formula, symmetry, system, functional, theoretical band-gap energy [eV]
HfSnO4, P-4m2, -, GW (G0W0 from LDA), 3.39
Sn₃PbS₂Se₂, -, "two-dimensional crystal, in-plane ε_xx = ε_yy = -1.5%", PBE0@PBE, 2.15
Ba₂LaNbO₆, C2/m, +3% uniaxial deformation along [001], HSE06@PBE, 4.93
GaAlAsSb, P3m1, -0.8% isotropic strain within the (0001) plane, HSE06@PBE, 0.80